First-principles data

BaScP [P4/nmm], (100) slab, 10.5 Å thick film by GGA-PBEsol => density of states within about 0.2 eV of the Fermi energy 1.251 states/eV per atom
CrB, film, in (100) orientation,, film thickness ~9 Å by r²SCAN => theoretical VBM–CBM gap 0.00 eV
Mg2Rh6C [Fm-3m], (111) surface, 4.5 Å film by r²SCAN => density of states within about 0.2 eV of the Fermi energy 1.214 states/eV per atom
Ti3Cu4Al [Pmm2], Cu-site Fe (Fe_Cu) (site 3 of 3), site fraction 1/16 by GGA-PBEsol => density of states within about 0.4 eV of the Fermi energy 0.750 states/eV per atom, total spin moment ms of the cell 0.000 μB, largest local spin magnetic moment μ_spin 0.000 μB
GaAsO4 [C2221], (110) surface, 10.0 Å film by MACE-MPA-0+D3(BJ) (machine-learned potential) => E_surf 0.79 J/m²
Sc5Bi [Cmmm], (010) surface, 20.9 Å film by HISS => theoretical VBM–CBM gap 0.00 eV
Pb6STe2Se3 [C2/m] by GGA-PBEsol => ΔEf -0.47 eV per atom
Na2Li2IrO4 [C2/m] by r²SCAN => lattice parameter a 10.46 Å, lattice parameter b 3.195 Å, unit-cell parameter c 7.616 Å, crystal density 5.239 g/cm3, ⟨dNN⟩ 2.017 Å, β (conventional cell) 128.1 deg
alpha-MnS [Fm-3m] by HSE06 => largest local spin magnetic moment μ_spin 4.561 μB; vs experiment: ordered moment = 5 μB (α, for Mn, 4.2 K)
Ba2Se3 [P-1], (001) slab, 6.5 Å thick film by GAM => E_surf 0.27 J/m²
Fe2Pd3Au [P4/mmm], (110) slab, 5.8 Å thick film by HSE06 => largest local spin magnetic moment μ_spin 3.563 μB
U2Ru2Sn [P4/mbm], Pb substituting for Sn, 1 in 6 by GGA-PBEsol => density of states within about 0.4 eV of the Fermi energy 1.996 states/eV per atom
TiNiAl2 [P4/mmm], (110) slab, 4.0 Å thick film by GGA-PBEsol => density of states within about 0.2 eV of the Fermi energy 0.536 states/eV per atom, near-EF spin polarization -11.08 %, largest local spin magnetic moment μ_spin 0.650 μB
LaY2ScO6 [Cm] by BEEF-vdW => theoretical VBM–CBM gap 3.68 eV
ordered In0.8Al0.2P [I-4m2] by r2SCAN+D4 => hole effective mass (harmonic mean over directions) 0.223 m₀
MnNiCu2 [I4/mmm], (100) slab, 3.5 Å thick film by GGA-PBEsol => density of states within about 0.2 eV of the Fermi energy 0.592 states/eV per atom, near-EF spin polarization -40.57 %, largest local spin magnetic moment μ_spin 3.827 μB